Computed values

According to ωB97M-V/SMD//B3LYP-D4 with no outer waters, [Hf(H2PO4)2(H2O)6]²⁺ in aqueous solution (dodecahedral, singlet, ligand bound by 2 phosphoryl O, protonated at phosphoryl O ×4; ligand, in any protonation state: phosphate) has an IAO-derived charge on the hafnium atom of 1.80 e, an IAO fragment charge averaged over the H2PO4 ligands of -0.53 e, a mean q_IAO per H₂O ligand of 0.21 e and an IAO partial charge of the most positively charged hydrogen atom of 0.449 e.